Calculated properties

tungsten cluster (n = 6) on a bare theta-phase TaN(0001) substrate with an tantalum-terminated surface, unreacted with the surface by r2SCAN+rVV10 (remark: this method missed its lab check; a larger cell may hold a lower, longer shape; the slab's magnetism may be an artefact) -> energy of the heaped or upright form less the flat-lying form 0.92 eV
cluster of 6 Au atoms on adsorbate-free Ge(100) in the p(2×2) buckled-dimer reconstruction, unreacted with the surface by rev-vdW-DF2 (remark: the same calculation in r2SCAN+rVV10 missed its lab check; rests on an intact structure that is metastable against reacting with the surface) -> energy of the heaped or upright form less the flat-lying form 0.70 eV
Ir_4 on clean IrO2(110), unreacted with the surface by PBEsol (remark: the same calculation in r2SCAN+rVV10 missed its lab check; may include a change of the surface itself; the thin slab distorts) -> energy of the heaped or upright form less the flat-lying form 0.71 eV
Bi_6 on clean monoclinic HfO2(-111), unreacted with the surface by HSE06+D3(BJ)//r2SCAN+rVV10 (remark: the same calculation in r2SCAN+rVV10 missed its lab check; the flat form isn't level) -> energy of the heaped or upright form less the flat-lying form -1.13 eV